Computed values

hexagonal Mo2Fe3Ni (space group P63/mmc) by r²SCAN -> 4d orbital population per Mo atom (occupied states) 5.4, centroid of the occupied Mo 4d PDOS (E_F = 0) -2.47 eV, 3d orbital population per Fe atom (occupied states) 6.7, centroid of the occupied Fe 3d PDOS (E_F = 0) -2.82 eV, 3d orbital population per Ni atom (occupied states) 8.8, centroid of the occupied Ni 3d PDOS (E_F = 0) -2.32 eV
monoclinic C5H3N3O2 (space group P21/c) by r2SCAN+rVV10 -> mean Bader basin volume V_Bader of C 7.2 Å³, mean Bader basin volume V_Bader of H 3.3 Å³, mean Bader basin volume V_Bader of O 17.5 Å³, mean Bader basin volume V_Bader of N 15.9 Å³
orthorhombic K2Na2Sb2F10·3H2O (space group Cmcm) by r²SCAN -> electron effective mass 1.40 m₀
orthorhombic Ta6MoFe5 (space group Cmmm) by r²SCAN -> density of states at the Fermi level 0.68 per eV per atom
monoclinic BaB2O3(OH)2 (space group P2/c) by r²SCAN -> stiffness matrix element C44 37.4 GPa, stiffness matrix element C55 48.4 GPa, stiffness matrix element C66 36.3 GPa, stiffness matrix element C15 -3.4 GPa, stiffness matrix element C25 -12.8 GPa, stiffness matrix element C35 3.6 GPa
Pd5Ga (space group Cmmm) by r²SCAN -> V_zz(Ga) 1.50 ×10²¹ V/m², quadrupole asymmetry parameter for gallium 0.88, Ga quadrupolar coupling constant C_Q (absolute value) 6.20 MHz, highest Ga NQR frequency 3.48 MHz
WMo3 (space group C2/m) by r²SCAN -> N(E_F) including spin-orbit coupling 0.48 per eV per atom
orthorhombic Rb2FeTe2 (space group Ibam) by r2SCAN+rVV10 -> V_zz(Te) -9.89 ×10²¹ V/m², quadrupole asymmetry parameter for tellurium 0.19